MnSiO₃ (R-3, no. 148); r2SCAN; theoretical E_g^dir 3.594 eV
LiCa2AgBr6 (R3), +1.5% uniaxial strain along [1-100]; sX-LDA; theoretical E_g^dir 4.399 eV
CsAcSe₂ (P6₃/mmc, no. 194), (11-20)-plane biaxial strain: +1.6%, cell clamped out of plane; HSE06; theoretical E_g^dir 3.513 eV
Na2Pd3O4 (Immm); optPBE-vdW; theoretical E_g^dir 0.299 eV
LaSeO₃F (P-1, no. 2); M08-SO; theoretical E_g^dir 8.199 eV
Rb3AsO4 (P63); PBEsol; theoretical E_g^dir 2.716 eV
RbNbSe₃ (Cmc2₁, no. 36), +1% (001) biaxial strain; HSE06; theoretical E_g^dir 0.542 eV; ΔE vs. the undeformed cell 0.606 meV per atom; mean in-plane stress (negative in compression) 0.315 GPa
CoIr₃Sb₄S₄ (R3, no. 146); HSE06; theoretical E_g^dir 2.131 eV